DFT results

Crystal; Symmetry; Functional; Remark; Energy of mixing from Sr2AlNbO6 and Pb2AlNbO6 in the Fm-3m structure [meV/atom]
SrPbAlNbO6; F-43m; MACE-MPA-0 (machine-learned potential); doubtful: the cell and its end members may not have kept one structure; -4.008